According to DFT (r2SCAN), TaV₂Co₆Ni₃ (space group #166) (remark: doubtful) has a mean density of states in a window of roughly ±0.4 eV centred on EF of 0.589 states/eV per atom, a spin polarization ratio near the Fermi energy of -48.67 %, a maximum local spin moment of 1.126 Bohr magnetons and an excess enthalpy over a mechanical mixture of R3̄m VCo₂Ni and R3̄m TaCo₂Ni of 13.85 meV/atom.
At the SCAN level, a neutral oxygen vacancy defect (site 1 of 3) in RuIr₃O₈ (space group #65) (24-atom simulation cell) shows a mean density of states in a window of roughly ±0.4 eV centred on EF of 0.462 states/eV per atom.
According to rev-vdW-DF2, a neutral tungsten-on-tellurium antisite (next to 3 W) in NbWTe₄ (space group #187) (24-atom simulation cell) has a mean density of states in a window of roughly ±0.4 eV centred on EF of 0.603 states/eV per atom.
At the DFT (PBE) level, a neutral copper vacancy defect in Mg₂AuCu₃ (space group #166) (in-plane biaxial strain of -0.75%, (0001) orientation (pseudocubic {111}), 24-atom simulation cell) shows a mean density of states in a window of roughly ±0.4 eV centred on EF of 0.366 states/eV per atom.
At the DFT (PBE) level, Ta₃Mo₃Al₂C₄ (space group #156) shows a mean density of states in a window of roughly ±0.4 eV centred on EF of 0.429 states/eV per atom.
According to DFT (r2SCAN), Si2C (space group Fd-3m) (remark: doubtful) has a mean density of states in a window of roughly ±0.4 eV centred on EF of 0.275 states/eV per atom.
At the PBE+D3(BJ) level, selenium at the chlorine position in ordered Zr₀.₅Ti₀.₅Cl₃ (space group #162) (with 16.7% selenium) shows a mean density of states in a window of roughly ±0.4 eV centred on EF of 0.195 states/eV per atom, a net magnetic moment of the simulation cell (spin only) of 0.079 Bohr magnetons and a maximum local spin moment of 0.051 Bohr magnetons.
At the DFT (r2SCAN) level, WVO₄ (space group #4) shows a mean density of states in a window of roughly ±0.4 eV centred on EF of 0.393 states/eV per atom.
According to DFT (PBE), HfVS₄ (space group #13) has a mean density of states in a window of roughly ±0.4 eV centred on EF of 0.448 states/eV per atom, a spin polarization ratio near the Fermi energy of 77.12 % and a maximum local spin moment of 1.286 Bohr magnetons.
According to DFT (r2SCAN), germanium at the lead position in Ti₄HgPbC₂ (space group #187) (substitution level 1/4) has a mean density of states in a window of roughly ±0.4 eV centred on EF of 0.450 states/eV per atom.
At the DFT (PBE) level, Ga₂NP (space group #160) (remark: doubtful) shows a mean density of states in a window of roughly ±0.4 eV centred on EF of 0.065 states/eV per atom.
According to DFT (r2SCAN), Ge₅C (space group #2) has a mean density of states in a window of roughly ±0.4 eV centred on EF of 0.081 states/eV per atom.
At the r2SCAN+SOC level, a neutral hafnium vacancy defect (next to 3 Ge and 4 Si) in HfTiSiGe (space group #1) (32-atom simulation cell) shows a mean density of states in a window of roughly ±0.4 eV centred on EF of 0.421 states/eV per atom.
According to WC, zinc at the silicon position in A15 trichromium silicide (with 25% zinc) has a mean density of states in a window of roughly ±0.4 eV centred on EF of 0.668 states/eV per atom.
According to DFT (r2SCAN), neutral carbon in an interstitial position in hcp elemental ruthenium (36-atom simulation cell) has a mean density of states in a window of roughly ±0.4 eV centred on EF of 0.755 states/eV per atom.
According to DFT (PBEsol), bromine at the tellurium position (4-fold site) in a sheet of lanthanum tritelluride (LaTe₃) (substitution level 1/24) has a mean density of states in a window of roughly ±0.4 eV centred on EF of 0.664 states/eV per atom.